First-principles data

Crystal & Symmetry & System & Functional & Calculated occupied-unoccupied gap [eV] \\
\hline
In5 N1 P4 & I-4 & silicon-for-phosphorus substitution, 1-in-16 replacement & LDA & 0.000 \\